Calculated properties

Formula  Space group  Method  Mean atomic volume [A^3/atom]
tetragonal TaW3GeSi7  P4mm  vdW-DF3-opt2  14.1